First-principles data

HSE06 on r²SCAN geometries predicts that an In atom (neighbours O at 2.05, 2.07, 2.16 and 2.18 Å; nearest metal Ga at 3.03 Å; 2.17 Å from the defect) at an O vacancy (charge +1; the missing O was bonded to 1 In, 1 Ga and 1 Zn; nearest metals Ga at 1.7 Å, Zn at 2.1 Å, In at 2.2 Å, Zn at 2.8 Å and Zn at 3.0 Å) in InGaZnO4 (amorphous) (remark: a learned potential made the glass; this form is never the stable one in HSE06) has a spin-up minus spin-down s-electron count in the atomic PAW sphere of 0.013 electrons, a p-projected spin density integrated over the atomic PAW sphere of 0.015 electrons and a d component of the site-projected spin magnetisation (PAW sphere) of 0.008 electrons.